According to r2SCAN, the (110) surface of TiNiPd (P4/nmm) (no spin) has a surface energy of 1.8 J/m².